Task: estimate the r²SCAN+rVV10 result for Ta(NtBu)(NEt2)3 adsorbed on bare GaAs(110) (coverage 0.55 per nm², intact).
Answer: shortest bond from adsorbate N to surface Ga 2.12 Å, maximum adsorption-induced Ta–N bond length change 0.194 Å and maximum adsorption-induced C–N bond length change 0.037 Å